Simulation summary

At the SevenNet-0 (machine-learned potential) level, trigonal SrSbBiO6 in P312, No. 149 shows an elastic stiffness constant C44 of 31.83 GPa, a ν_H of 0.306, a longitudinal sound velocity v_l (polycrystalline) of 4.564 km s⁻¹, a polycrystalline shear wave velocity of 2.415 km s⁻¹ and a Debye temperature Θ_D from the average sound velocity of 320.2 K. According to PET-MAD-S 1.6 (machine-learned potential), tetragonal CsAgPo in P4/nmm, No. 129 has an elastic stiffness constant C44 of 5.57 GPa, a ν_H of 0.311, a longitudinal sound velocity v_l (polycrystalline) of 2.147 km s⁻¹, a polycrystalline shear wave velocity of 1.125 km s⁻¹ and a Debye temperature Θ_D from the average sound velocity of 111.4 K.